## gas-phase reaction Nb(N(CH3)2)5 → NbH(N(CH3)2)4 + CH3NCH2
RPBE//PBE0-D3(BJ) results
remark: not checked against measurements
reaction enthalpy at 298 K: 81.0 kJ/mol

## amorphous Ga2O3 (a-Ga2O3), Ga atom (bonded to 5 O; to 4 O without the defect; 3.62 Å from the defect) at an O vacancy holding one H (charge -1; as H on metal; the missing O was bonded to 3 Ga; nearest metals Ga at 1.5 Å, Ga at 1.7 Å, Ga at 2.2 Å, Ga at 2.9 Å and Ga at 3.4 Å)
DFT-r2SCAN results
remark: not checked against measurements; a learned potential made the glass; metals trap two of the electrons, and in HSE06 such forms are almost never as stable as charge +1; includes a lasting rearrangement of the glass; without the cell's charged background, about 0.2 eV higher per unit of positive charge; with the core hole its sign may differ
initial-state Ga 1s binding-energy shift (relative to its element's mean in the defect-free film): -0.15 eV
initial-state Ga 1s binding-energy shift (relative to the same atom without the defect): -0.09 eV

## InMe3 adsorbed on W(110), with half a layer of O in threefold hollows (2×1), coverage 0.88 per nm², intact
vdW-DF2 results
remark: not checked against measurements; at best metastable, as a reacted form is lower in r2SCAN+rVV10
adsorption energy (negative if bound): -0.69 eV

## Al3Sc (Pm-3m), randomly placed interstitial H atoms, 2.9 per 100 lattice sites, begun on the site that a DFT search chose, atoms at rest, averaged over directions
PBEsol + Kubo-Greenwood results
remark: not checked against measurements; the extrapolation to zero broadening is over 20% unsure; the interstitials may not be on their most stable site; another site could change it twofold or more
residual resistivity: 5.6 μΩ cm
residual resistivity per defect concentration: 1.9 μΩ cm per % of sites

## an α-In2Se3-type monolayer of Ga2S3, at -2% biaxial strain, relaxed from a polar start, fourfold metal below and sixfold above
r2SCAN+rVV10 results
remark: not checked against measurements
lattice constant: 3.521 Å
thickness between its outer atomic planes: 5.98 Å
height of the middle anion above the metals' mean: 0.315 Å
out-of-plane 2D polarization (positive upward): -14.62 pC/m
electrostatic potential step (vacuum above minus below): -1.651 V
mean in-plane 2D stress (positive if tensile): -3.54 N/m

## gaseous CuS, name: copper monosulfide
ωB97X-D3(BJ) results
zero-point energy: 0.024 eV
harmonic wavenumber: 395 cm-1

## fcc Cu(110) under a thin melt-quenched TaN layer, layer of 44 atoms per nm², mean of 2 samples, 108 Å² surface cell
DFT-r2SCAN results
remark: not checked against measurements; a learned potential made the layer
fraction of reflected electrons that keep their in-plane wavevector: 0.18
fraction of electrons reflected into another band: 0.00

## reaction tmeda* → CH3N(CH3)CH2CHN(CH3)CH3* + H* on Ni/Si-terminated NiSi(010) (axes b < a < c), tmeda: tetramethylethylenediamine
optB88-vdW//rev-vdW-DF2 results
remark: not checked against measurements
reaction energy (each species adsorbed separately): -0.75 eV

## the reaction hfac* → CHC(CF3)O* + CF3CO* on Rh(111), hfac: hexafluoroacetylacetonate
RPBE//rev-vdW-DF2 results
activation barrier from the adsorbed reactant: 0.60 eV

## dissociation step *Ru(CH3)(CO) → *Ru(CO) + *CH3 on the (0001) facet of Ru
optB88-vdW//rev-vdW-DF2 results
remark: the same calculation in rev-vdW-DF2 missed its lab check
activation barrier from the adsorbed reactant: 0.50 eV

## Al(111) with adsorbed NH2 and no other surface species or termination layer, coverage 0.91 per nm², intact
RPBE results
remark: the same calculation in r2SCAN+rVV10 missed its lab check
adsorption energy (negative if bound): -2.72 eV

## amorphous In-Ga-Zn oxide (In:Ga:Zn = 1:2:1), In atom (bonded to 5 O at 2.01 to 2.23 Å), defect-free, quenched sample 4
r2SCAN with semicore states results
remark: such values missed their lab check, which had only other elements; a learned potential made the glass
quadrupole coupling C_Q of ¹¹⁵In: -286 MHz

## complex of Al(C2H5)2(SiH3) with SiH3CH2CH3 resulting from gas-phase silyl group transfer between Al(C2H5)3 and Si2H6, singlet
ωB97X-D3(BJ) results
Al-C distance (bond that the reaction breaks): 3.82 Å
Al-C Mayer bond order (bond that the reaction breaks): 0.00
Si-Si distance (bond that the reaction breaks): 3.61 Å
Si-Si Mayer bond order (bond that the reaction breaks): 0.03
Al-Si distance (bond that the reaction forms): 2.46 Å
Al-Si Mayer bond order (bond that the reaction forms): 0.89

## gaseous Hf(NMe2)2(NEtMe), name: bis(dimethylamido)(ethylmethylamido)hafnium
ωB97M-V//ωB97X-D3(BJ) results
remark: more diffuse functions might bind the anion more
Hf 5d share of the extra electron's orbital in the relaxed anion: 51 %
Hf 6s share of the extra electron's orbital in the relaxed anion: 35 %
share of the extra electron's orbital in the relaxed anion that lies outside the free atoms' occupied shells: 6 %
root-mean-square radius of the extra electron's orbital in the relaxed anion: 2.5 Å

## molybdenum silicide Mo3Si (Pm-3n), randomly distributed substitutional Si on Mo sites, 6.2 per 100 lattice sites, or 8% of the Mo sites
r2SCAN on PBEsol geometries results
rough share of the projected density of states at the Fermi level (on Si): 4 %
rough share of the projected density of states at the Fermi level (on Mo): 96 %

## polar orthorhombic (Pca21) ZrO2 with Be on 3.12% of the cation sites and compensating vacancies on 1.56% of the O sites, (001) film at 0% biaxial strain, one quasi-random Zr31BeO63 cell
DFT (LDA) results
remark: not checked against measurements
mean static permittivity (at fixed strain): 25.3
static permittivity normal to the film (at fixed strain): 28.1
mean optical permittivity: 5.39
static permittivity along the long axis a (at fixed strain): 21.3
static permittivity along b (at fixed strain): 26.6
static permittivity along the polar axis c (at fixed strain): 28.1

## MoCp(CO)2(NO) adsorbed on Mo(111)
optB88-vdW//rev-vdW-DF2 results
remark: the same calculation in rev-vdW-DF2 missed its lab check on binding energies
harmonic free energy of adsorption at 10 Pa (200 °C): -3.80 eV
harmonic free energy of adsorption at 10 Pa (300 °C): -3.47 eV
harmonic free energy of adsorption at 10 Pa (400 °C): -3.14 eV

## gas-phase reaction SiF(CH3)3 → SiF(CH2)(CH3)2 + H
r2SCAN+rVV10//PBE0-D3(BJ) results
remark: not checked against measurements
reaction enthalpy at 298 K: 406.8 kJ/mol

## outward diffusive transport of O at the mixed Al–Rh termination of RhAl(110), the most weakly bound atom of an adsorbed layer of 5.3 O atoms/nm² (4 per cell), with the others left on the surface, from its most stable site 2.15 to 4.3 Å deep to that up to 2.15 Å deep
RPBE on rescaled rev-vdW-DF2 geometries results
remark: not checked against measurements
overall barrier (without zero-point energy): 0.22 eV

## gas-phase reaction Si(CH3)3(OH) → Si(CH2)(CH3)2 + H2O
transition-state theory on ωB97M-V//PBE0-D3(BJ) with Lindemann falloff results
remark: this method missed its lab check on main-group rates; the saddle lies below the separated products
log10 of the rate constant in s⁻¹ (300 °C, in 100 Pa of N2): -14.3

## amorphous Ga-Zn mixed oxide with a molar Ga-to-Zn ratio of 1:1, Ga atom (bonded to 4 O; to 5 O without the defect; 2.12 Å from the defect) at an O vacancy (charge +2; the missing O was bonded to 1 Ga and 3 Zn; nearest metals Ga at 2.1 Å, Zn at 2.2 Å, Zn at 2.2 Å, Zn at 2.2 Å and Ga at 3.0 Å)
DFT-r2SCAN results
remark: such values missed their lab check; a learned potential made the glass; includes a lasting rearrangement of the glass
quadrupole coupling C_Q of ⁷¹Ga: -24.5 MHz
field-gradient asymmetry η: 0.56

## Cu2O(100) with 5.6×10¹⁴ cm⁻² bridging OH (copper native oxide model), reaction TiCl4 → TiCl3* + Cl* (with one of the surface's OH pulled off it and onto the Ti, so that the unit has no bond to the surface), 1.43 nm² cell
optB88-vdW//r2SCAN+rVV10 results
remark: not checked against measurements; a product has no bond to the surface, and might desorb
reaction energy (from the separated reactants to the adsorbed products): -1.58 eV

## bixbyite In2O3 (Ia-3), Hf-O pair (Hf_In–O_i), charge +1, on the In site with 6 O at 2.13 to 2.23 Å, atom: Hf with 7 O at 2.08 to 2.19 Å, part of the defect
PBEsol ΔSCF on r2SCAN geometries results
remark: such values missed their lab check, which had only other elements; the frozen core may make Hf's shifts 10 to 20% too large
core-level Hf 4f binding-energy shift (relative to Hf on In's site at charge +1): -0.17 eV

## Si(100)-(2×1), with one H on each dimer atom, band of the symmetric B-Cl stretch of Cl bonded to B (mixed with the motion of the slab's own bonds; Si-B stretch of B bonded to two Cl and Si; one mode per cell) at the reacting site after the step Si-H* + BCl3 → Si-BCl2* + HCl, 1.2 nm² cell
r2SCAN+rVV10 results
remark: the product may have lower forms
mean length of the stretching bonds: 1.750 Å
Cartesian force constant between the bond's two atoms (along the bond): 17.1 eV/Å²

## gaseous BCl2(NEtMe), name: dichloro(ethylmethylamino)borane
PBE0-D3(BJ)//ωB97X-D3(BJ) results
remark: not checked against measurements; the ion is at best metastable
anion vertical detachment energy: 0.73 eV

## an isolated pair of neutral K and Sn atoms, lowest electronic state found, classical scattering by the repulsive part of the potential, by centre-of-mass energy
scalar-relativistic CCSD(T) results
remark: not checked against measurements
momentum-transfer cross section (at 100 eV): 4.71 Å²
momentum-transfer cross section (at 300 eV): 2.74 Å²
momentum-transfer cross section (at 1000 eV): 1.41 Å²
momentum-transfer cross section (at 3000 eV): 0.693 Å²

## rock salt GaN with Mg on 16.7% of the cation sites and Zr on 16.7% of the cation sites, stress-free, one quasi-random Ga32Mg8Zr8N48 cell
r2SCAN+rVV10 results
remark: not checked against measurements
lattice constant a: 4.313 Å

## the gas-phase dissociation SiMe2(CF3) → SiMe(CF3) + CH3
PBE0-D3(BJ)//ωB97X-D3(BJ) results
remark: not checked against measurements
bond dissociation energy at 0 K: 2.86 eV

## CuAu-I ordered InGaAs2 (P-4m2), Nb on Ga's site, net spin 1 μB at charge +1 and 2 μB at charge 0
r2SCAN + one-dimensional multiphonon theory with HSE06 coupling results
remark: other routes probably dominate; such values missed their lab check badly, and real capture can be far faster
direct multiphonon capture cross-section at 300 K (electron capture at charge +1): 1.8e-22 cm²

## [MoO2(H3SiO4)2(OH)]- (solvent: water), trigonal bipyramidal, singlet, ligand bound by 2 O, protonated at O ×6; ligand, in any protonation state: silicate
B3LYP-D4/C-PCM with no outer waters results
highest harmonic wavenumber: 3818 cm-1

## gaseous LaI3, name: lanthanum triiodide
ωB97X-D3(BJ) results
Hirshfeld charge on the La atom: 0.74 e
Hirshfeld charge on each I atom: -0.25 e

## amorphous InGaZnO4 quenched at 3 K/ps, Zn atom (with a share of the trapped electrons; neighbours O at 1.95, 1.96 and 2.10 Å; nearest metal In at 2.49 Å; 3.08 Å from the defect) at interstitial H (charge -1; as a hydroxyl; nearest metals Ga at 2.3 Å, Zn at 2.5 Å, Zn at 2.6 Å, In at 3.0 Å and Zn at 3.1 Å)
DFT-r2SCAN results
remark: such values missed their lab check; a learned potential made the glass; it may ionize in a larger cell; metals trap two of the electrons, and in HSE06 such forms are almost never as stable as charge +1
quadrupole coupling C_Q of ⁶⁷Zn: 21.3 MHz
field-gradient asymmetry η: 0.70